DFT results

Al-terminated L12 Al3Sc(100) with one adsorbed C atom per cell (surface unit cell of area 134 Å²) was studied in r2SCAN + Boltzmann transport (remark: this method missed its lab check on pure metals), where its surface diffuseness 1 − p (0 = fully specular) equals 0.555, its surface-scattering contribution to the resistivity–thickness product per surface, thick-film limit equals 14.88 μΩ cm nm, its diffuse scattering cross section per defect equals 71.7 Å² and its Δ(ρt) relative to the clean surface, per defect per nm² equals 19.23 μΩ cm nm. Pnma Rh2Si(010) roughened by a half-monolayer strip of its own atoms between two straight steps (distance between step edges ≈ 14.7 Å, surface repeat unit of 161 Å²) was studied in r2SCAN + Boltzmann transport (remark: this method missed its lab check on pure metals), where its surface diffuseness 1 − p (0 = fully specular) equals 0.702, its one surface's contribution to (ρ − ρ0)d in a thick film, averaged over all current directions equals 16.50 μΩ cm nm, its size-effect resistivity increase × thickness for one surface (thick film, J ∥ [100], J ∥ steps) equals 21.68 μΩ cm nm and its Δρ·d per surface (thick-film limit, current along [001], across the steps) equals 11.34 μΩ cm nm. Within LAK + Boltzmann transport, Al-terminated θ-CuAl2(110) with a flat, clean surface (cut with its top layer 1.35 Å above the next (Al) layer, termination variant 1, 163 Å² surface cell) (remark: the same calculation in r2SCAN missed its lab check on pure metals) is found to have a surface diffuseness 1 − p (0 = fully specular) of 0.391, a one surface's contribution to (ρ − ρ0)d in a thick film, averaged over all current directions of 5.25 μΩ cm nm, an excess resistivity × film thickness per surface, thick-film limit, for current flow along [001] of 4.20 μΩ cm nm, an excess resistivity × film thickness per surface, thick-film limit, for current flow along [1-10] of 6.31 μΩ cm nm, a diffuse fraction (1 − p) for the unrelaxed atomic positions, 0 for mirror-like reflection of 0.430 and a slope of film resistivity versus inverse thickness per surface, thick-film limit, if surface scattering were fully diffuse of 13.44 μΩ cm nm. Co-terminated B20 CoSi(111) with a flat, clean surface (cut with its top layer 0.71 Å above the next (Si) layer, primitive surface cell) was studied in PBEsol + Boltzmann transport (remark: the same calculation in r2SCAN missed its lab check on pure metals; leaves out conduction by topological surface states; a lower electronic state was found but not used), where its surface diffuseness 1 − p (0 = fully specular) equals 0.498, its surface-scattering contribution to the resistivity–thickness product per surface, thick-film limit equals 99.31 μΩ cm nm, its diffuse fraction (1 − p) for the unrelaxed atomic positions, 0 for mirror-like reflection equals 0.500 and its slope of film resistivity versus inverse thickness per surface, thick-film limit, if surface scattering were fully diffuse equals 199.33 μΩ cm nm. Within PBEsol + Boltzmann transport, P21/m AuAl(010) with one adsorbed O atom per cell (160 Å² surface cell, cell with β = 92°) (remark: the same calculation in r2SCAN missed its lab check on pure metals; includes a change of the whole surface's reconstruction; a wider cell would probably scatter more) is found to have a surface diffuseness 1 − p (0 = fully specular) of 0.419, a one surface's contribution to (ρ − ρ0)d in a thick film, averaged over all current directions of 8.41 μΩ cm nm, an excess resistivity × film thickness per surface, thick-film limit, for current flow along [100] of 10.61 μΩ cm nm, an added resistivity times thickness per surface of a thick film (current perpendicular to [100]) of 6.20 μΩ cm nm, a diffuse scattering cross section per defect of 31.5 Å² and a Δ(ρt) relative to the clean surface, per defect per nm² of 6.32 μΩ cm nm. face-centred cubic iridium (100) with 7.6 × 10¹⁸ hydrogen atoms per m², deposited randomly and annealed (arithmetic mean, n = 2 samples, simulation cell 118 Å² in area) was studied in PBEsol+SOC + Boltzmann transport (remark: the same calculation in r2SCAN missed its lab check), where its surface diffuseness 1 − p (0 = fully specular) equals 0.456 and its surface-scattering contribution to the resistivity–thickness product per surface, thick-film limit equals 3.51 μΩ cm nm. Within LAK + Boltzmann transport, NiAl (CsCl-type) (100) plane, Ni-terminated, no roughness or adsorbates ((1×1) surface cell) (remark: the same calculation in r2SCAN missed its lab check on pure metals) is found to have a surface diffuseness 1 − p (0 = fully specular) of 0.097, a surface-scattering contribution to the resistivity–thickness product per surface, thick-film limit of 1.09 μΩ cm nm, a diffuse fraction (1 − p) for the unrelaxed atomic positions, 0 for mirror-like reflection of 0.137 and a slope of film resistivity versus inverse thickness per surface, thick-film limit, if surface scattering were fully diffuse of 11.29 μΩ cm nm. Pd/Si-terminated Fe2P-type Pd2Si(0001) under a thin melt-quenched Al2O3 layer (layer of 52 atoms per nm², mean of 2 samples, cut with its top layer 1.75 Å above the next (Pd/Si) layer, termination variant 1, 145 Å² surface cell) was studied in r2SCAN + Boltzmann transport (remark: this method missed its lab check on pure metals; a learned potential made the layer), where its surface diffuseness 1 − p (0 = fully specular) equals 0.613 and its surface-scattering contribution to the resistivity–thickness product per surface, thick-film limit equals 30.59 μΩ cm nm.